Calculations on a Ga atom (bonded to 4 O; 3.37 Å from the defect) at an O vacancy (charge +2; the missing O was bonded to 3 Ga; nearest metals Ga at 2.0 Å, Ga at 2.1 Å, Ga at 2.2 Å, Zn at 2.7 Å and Zn at 3.1 Å) in amorphous In-Ga-Zn-O (In:Ga:Zn = 1:2:1) with r2SCAN (remark: such values missed their lab check; a learned potential made the glass) yield a quadrupole coupling C_Q of ⁷¹Ga of -10.5 MHz and a field-gradient asymmetry η of 0.74.
With LAK on r2SCAN geometries, we obtain for GaAs (F-43m) with Sn on 3.12% of the Ga sites (6.9×10²⁰ cm⁻³) (periodic array of neutral dopants, at the undoped r2SCAN lattice, no spin-orbit coupling) (remark: the same calculation in HSE06 missed its lab check) a theoretical change in the band gap on doping (between the host-like band edges) of -0.053 eV.